Calculated properties

When the initial uptake of MoOF4 with no inhibitor on TiN(111) with a full O layer on the sites of the next N layer and one third of the O terminated by H, versus amorphous SiO2 (4.1 OH/nm²) (precursor supplied at 10 Pa) is calculated with transition-state theory on rev-vdW-DF2//r2SCAN+rVV10 (no better than guessing on published processes) (remark: this method missed its lab check on sticking probabilities; first steps on ideal surfaces, not a film's selectivity; one patch of a glass that a learned potential made; the slab has a lower form; this approach missed its lab check on selectivity), the log10 of the uptake rate on oxidised TiN over that on SiO2 (250 °C) is 0.7, the log10 of the uptake rate on oxidised TiN over that on SiO2 (400 °C) is 1.5 and the log10 of the uptake rate on oxidised TiN over that on SiO2 (550 °C) is 2.0.